| formula | system | functional | remark | principal ²⁷Al hyperfine coupling of smallest magnitude [MHz] | aluminum-27 A-tensor principal value ranked second by magnitude [MHz] | principal ²⁷Al hyperfine coupling of largest magnitude [MHz] |
|---|---|---|---|---|---|---|
| alpha-Al2O3 | magnesium–copper complex (Mg_Al–Cu_i), charge -1, spin 1/2, about C3 symmetry, nucleus: Al with 3 O at 1.79 Å and 1 Cu at 2.12 Å, with the most spin | HSE06 hybrid DFT | this charge is never the stable one; the isotropic part lacks core polarization | 1211 | 1211 | 1315 |
| aluminum nitride AlN | boron–lithium complex (B_Al–Li_Al), charge 0, spin 1, about C1 symmetry, nucleus: Al with 4 N at 1.87 to 1.91 Å, 3.03 Å from the atom with the most spin | HSE06 hybrid DFT | the isotropic part lacks core polarization | -13.0 | -14.5 | -14.8 |